DFT results

[GFN1-xTB (tight binding)] AlIn2P2As (space group P3m1, no. 156) (remark: without LO-TO splitting): highest phonon wavenumber at q = 0 (without LO–TO splitting) = 412 cm⁻¹
[DFT (PBEsol)] NbHfC (space group R3m, no. 160) (remark: without LO-TO splitting): highest phonon wavenumber at q = 0 (without LO–TO splitting) = 640 cm⁻¹